Rb3IrF7 (space group Cm) / r2SCAN / shortest Ir–F bond length: 1.93 Å / shortest Rb–F bond length: 2.72 Å